According to CCSD(T)//ωB97X-D3(BJ), the gas-phase dissociative electron attachment e⁻ + AsH3 → AsH2⁻ + H (remark: not checked against measurements) has a thermochemical threshold energy at 0 K of 1.89 eV.

According to ωB97M-V//ωB97X-D3(BJ), the gas-phase ion-pair formation e⁻ + TiCpF3 → TiF3⁻ + Cp⁺ + e⁻ (remark: not checked against measurements) has a thermochemical threshold energy at 0 K of 10.24 eV.

At the ωB97M-V//ωB97X-D3(BJ) level, dissociative ionization of gas-phase BH(PH3) by electron impact to give B(PH3)⁺ + H + 2e⁻ (remark: not checked against measurements) shows a thermochemical threshold energy at 0 K of 10.58 eV.

At the PBE0-D3(BJ)//ωB97X-D3(BJ) level, the gas-phase ion-pair formation e⁻ + ZnMe(OSiH3) → ZnMe⁺ + SiH3O⁻ + e⁻ (remark: not checked against measurements) shows a thermochemical threshold energy at 0 K of 8.74 eV.

At the B2GP-PLYP-D3(BJ)//ωB97X-D3(BJ) level, the reaction GaHBr2(g) + e⁻ → GaBr2(g) + H⁻(g) (remark: not checked against measurements) shows a thermochemical threshold energy at 0 K of 2.58 eV.

According to B2GP-PLYP-D3(BJ)//ωB97X-D3(BJ), the gas-phase ion-pair dissociation e⁻ + BH2(NH2) → BH(NH2)⁺ + H⁻ + e⁻ (remark: not checked against measurements) has a thermochemical threshold energy at 0 K of 10.82 eV.

At the B2GP-PLYP-D3(BJ)//ωB97X-D3(BJ) level, the gas-phase dissociative electron attachment e⁻ + InMe2(nBu) → InMe2 + nBu⁻ (remark: not checked against measurements) shows a thermochemical threshold energy at 0 K of 2.63 eV.

At the PBE0-D3(BJ)//ωB97X-D3(BJ) level, the gas-phase ion-pair formation e⁻ + AlMeF2 → AlF2⁻ + CH3⁺ + e⁻ (remark: not checked against measurements) shows a thermochemical threshold energy at 0 K of 11.59 eV.

According to CCSD(T)//ωB97X-D3(BJ), the gas-phase ion-pair formation e⁻ + YH(vinyl)2 → YH(vinyl)⁺ + C2H3⁻ + e⁻ (remark: not checked against measurements) has a thermochemical threshold energy at 0 K of 8.64 eV.

At the r²SCAN-D4//ωB97X-D3(BJ) level, the gas-phase ion-pair formation e⁻ + HfF4(NCMe) → HfF3(NCMe)⁺ + F⁻ + e⁻ (NCMe: acetonitrile) (remark: not checked against measurements) shows a thermochemical threshold energy at 0 K of 9.05 eV.

At the ωB97M-V//ωB97X-D3(BJ) level, the reaction WO2H2(g) + e⁻ → W(O)H2(g) + O⁻(g) (remark: not checked against measurements) shows a thermochemical threshold energy at 0 K of 5.84 eV.

According to ωB97M-V//ωB97X-D3(BJ), the ionizing electron–Ir(OAc)3 collision in the gas phase that yields the Ir(OAc)2 cation, a neutral OAc fragment and 2 free electrons (remark: not checked against measurements) has a thermochemical threshold energy at 0 K of 11.43 eV.